Compound	Space group	System	Functional	Result
InAl₄P₄Sb	R3m	-1.5% strain applied along the [112̄0] axis	r2SCAN meta-GGA	frequency of the lowest Γ-point optical mode (negative values denote imaginary frequencies) 42.33 cm⁻¹
In₂S₂Se	Immm	-	DFT (PBEsol)	Voigt–Reuss–Hill shear modulus 25.43 GPa; isotropic Young's modulus in the Voigt–Reuss–Hill (VRH) scheme 65.12 GPa; ν_VRH 0.280; longitudinal acoustic velocity (polycrystalline average) 4.046 km/s; vt (polycrystal) 2.235 km/s